{"formula": "HfTaS3Se", "sg": "Pm", "case": "sheet, 3 layers", "xc": "TM", "density of states N(E) averaged over approximately E_F ± 0.2 eV [states/eV per atom]": 0.383}
{"formula": "silver fluoride (Ag2F5)", "sg": "C2/c", "case": "(100) facet, 13.5 Å film", "xc": "r²SCAN", "density of states N(E) averaged over approximately E_F ± 0.2 eV [states/eV per atom]": 0.386}
{"formula": "Sc-Zr compound Sc4Zr", "sg": "I4/m", "xc": "r²SCAN", "density of states N(E) averaged over approximately E_F ± 0.2 eV [states/eV per atom]": 1.375}
{"formula": "CaLa2Ag6", "sg": "P6/mmm", "case": "(10-10) surface, 21.4 Å film", "xc": "HSE", "density of states N(E) averaged over approximately E_F ± 0.2 eV [states/eV per atom]": 0.576}